DFT results

With DFT (r2SCAN), we obtain for Sc segregant at the Σ11 (113)[11̄0] STGB in fcc Cu (one solute atom per 0.85 nm²) (remark: this method missed its lab check) a segregation energy at the most stable site, relative to a substitutional site in bulk Cu (negative = favorable segregation) of -0.36 eV.